{"compound": "B4As3P", "space_group": "P6_3mc", "method": "Hartree-Fock", "remark": "doubtful: it includes the strain energy of another functional's geometry", "E_mix (ref. BP and BAs, both P63mc) [meV/atom]": 7.496}